DFT results

1. one Pt atom on free-standing monolayer h-BN with a single N vacancy, at the transition state for passing through: r2SCAN+rVV10 height relative to the layer mid-plane (negative below) 0.31 Å, Bader charge on the Pt atom -1.26 e, Hirshfeld magnetic moment of Pt 0.13 μB, total spin magnetic moment 1 μB, closest Pt–B distance 1.87 Å, energy penalty for distorting the sheet 3.73 eV
2. Pd single atom + V_Se(top) in free-standing 1H-WSe2 monolayer, at the transition state for passing through: r2SCAN+rVV10 height relative to the layer mid-plane (negative below) -0.93 Å, Bader charge on the Pd atom -0.33 e, Hirshfeld magnetic moment of Pd 0.00 μB, total spin magnetic moment 0 μB, closest Pd–W distance 2.36 Å, closest Pd–Se distance 2.38 Å
3. one Ir atom on free-standing monolayer 1H-WSe2 with O in place of one Se of the upper face, at the transition state for passing through: r2SCAN+rVV10 (remark: the saddle is unconfirmed) height relative to the layer mid-plane (negative below) -0.69 Å, Bader charge on the Ir atom -0.30 e, Hirshfeld magnetic moment of Ir 0.02 μB, total spin magnetic moment 1 μB, closest Ir–Se distance 2.37 Å, closest Ir–W distance 2.43 Å
4. single Sn atom on freestanding 1H-WSe2 monolayer with two adjacent Se vacancies in the top Se layer, where it lands from above: r2SCAN+rVV10 (remark: this method missed its lab check) height relative to the layer mid-plane (negative below) 2.30 Å
5. one ruthenium atom on free-standing monolayer 1H-MoS2 with oxygen in place of one sulfur of the upper face, at the transition state for passing through: r2SCAN+rVV10 height relative to the layer mid-plane (negative below) -0.24 Å, Bader charge on the Ru atom 0.29 e, Hirshfeld magnetic moment of Ru 0.00 μB, total spin magnetic moment 0 μB, closest Ru–S distance 2.24 Å, closest Ru–Mo distance 2.34 Å
6. one Sn atom on free-standing monolayer 1H-MoS2 with two neighbouring S vacancies in the upper face, where it lands from above: r2SCAN+rVV10 (remark: this method missed its lab check) height relative to the layer mid-plane (negative below) 2.35 Å
7. one Ta atom on suspended single-layer 1H-WS2 with a vacancy cluster of one W plus three nearest-neighbour S atoms, cut from the top face, at the transition state for passing through: r2SCAN+rVV10 height relative to the layer mid-plane (negative below) 0.27 Å, Bader charge on the Ta atom 1.41 e, Hirshfeld magnetic moment of Ta 0.10 μB, total spin magnetic moment 1 μB, closest Ta–S distance 2.42 Å, closest Ta–W distance 2.70 Å
8. Mo single atom + V_S(top) in free-standing 1H-MoS2 monolayer, where it lands from above: r2SCAN+rVV10 (remark: this method missed its lab check) height relative to the layer mid-plane (negative below) 1.95 Å
9. one Sn atom on a free-standing h-BN sheet, one layer thick, with a 21.8° grain boundary built from 5-7 dislocation cores with B-B bonds, at the transition state for passing through: r2SCAN+rVV10 height relative to the layer mid-plane (negative below) 0.06 Å, Bader charge on the Sn atom 0.72 e, Hirshfeld magnetic moment of Sn 0.00 μB, total spin magnetic moment 0 μB, closest Sn–N distance 1.99 Å, closest Sn–B distance 2.07 Å
10. one Ta atom on a substrate-free GaSe single layer with an isolated Se vacancy in the uppermost Se plane, where it lands from below: r2SCAN+rVV10 (remark: this method missed its lab check; the atom pulls one of the sheet's from its place) height relative to the layer mid-plane (negative below) -1.72 Å
11. single K atom on freestanding 1H-WSe2 monolayer with two adjacent Se vacancies in the top Se layer, at the transition state for passing through: r2SCAN+rVV10 height relative to the layer mid-plane (negative below) -1.18 Å, Bader charge on the K atom 0.65 e, Hirshfeld magnetic moment of K 0.04 μB, total spin magnetic moment 1 μB, closest K–Se distance 2.63 Å, closest K–W distance 2.72 Å
12. one rhodium atom on free-standing monolayer 1H-MoTe2 with oxygen in place of one tellurium of the upper face, at the transition state for passing through: r2SCAN+rVV10 height relative to the layer mid-plane (negative below) -2.26 Å, Bader charge on the Rh atom -0.41 e, Hirshfeld magnetic moment of Rh 0.24 μB, total spin magnetic moment 1 μB, closest Rh–Mo distance 2.42 Å, closest Rh–Te distance 2.44 Å
13. single Ni atom on freestanding 1T-HfS2 monolayer with one S vacancy in the top S layer, where it lands from below: r2SCAN+rVV10 (remark: this method missed its lab check) height relative to the layer mid-plane (negative below) -1.30 Å
14. one Ta atom on a free-standing h-BN sheet, one layer thick, with a 21.8° grain boundary built from 5-7 dislocation cores with B-B bonds, where it lands from above: r2SCAN+rVV10 (remark: this method missed its lab check) height relative to the layer mid-plane (negative below) 1.39 Å
15. one Mn atom on free-standing monolayer h-BN with a single N vacancy, where it lands from above: r2SCAN+rVV10 (remark: this method missed its lab check) height relative to the layer mid-plane (negative below) 1.52 Å
16. single Pb atom on freestanding 1H-MoS2 monolayer with two adjacent S vacancies in the top S layer, where it lands from below: r2SCAN+rVV10 (remark: this method missed its lab check) height relative to the layer mid-plane (negative below) -3.46 Å